Within TM, BaSr2Cu3O6 (C2/m) is found to have a DOS within ~0.4 eV of E_F of 0.204 states/eV per atom. Within DFT-PBEsol, BaAuSeF (P4/nmm) is found to have a harmonic average of the effective mass of holes over crystal directions of 0.421 m_e. Within DFT-PBEsol, SrCaMg4In2Sn2 (Amm2) is found to have a wavenumber of the lowest-lying optical phonon at the Brillouin zone centre (negative if imaginary) of 50.78 1/cm. the iron cobalt nitride Fe7CoN2 (I4/mmm) was studied in hybrid DFT (HSE06), where its theoretical bandgap energy equals 0.00 eV. the strontium silver phosphide SrAg4P2 (R-3m) was studied in PET-MAD-S 1.6 (machine-learned potential), where its atomic volume equals 20.1 Å³ per atom. Li2BeSiTe4 (I-4) was studied in hybrid DFT (HSE06), where its wavenumber of the lowest-lying optical phonon at the Brillouin zone centre (negative if imaginary) equals 55.06 1/cm. VAu (P21/m) was studied in hybrid DFT (HSE06), where its E_form equals -0.01 eV/atom. Within hybrid DFT (HSE06), the scandium indium selenide ScInSe3 (P21/m) is found to have a theoretical bandgap energy of 1.99 eV. trigonal barium silicide (+3.6% [0001]/[1-100] shear strain) was studied in PET-MAD-S 1.6 (machine-learned potential), where its strain energy per atom equals 5.271 meV per atom and its stress in shear equals 1.747 GPa. Within PET-OMat-S (machine-learned potential), the indium mercury bismuth antimonide InHgBi2Sb2 (Pm) is found to have a compression modulus of 25 GPa. the Y-Sc-Pt compound YScPt (P4/nmm) was studied in PET-OMat-S (machine-learned potential) (remark: doubtful: the cell is unstable against strain in DFT), where its elastic constant C44 equals 5.25 GPa and its Poisson's ratio (Voigt–Reuss–Hill average) equals 0.437. In2B2PSb3 (P3m1) was studied in optB88-vdW, where its DOS within ~0.2 eV of E_F equals 0.195 states/eV per atom.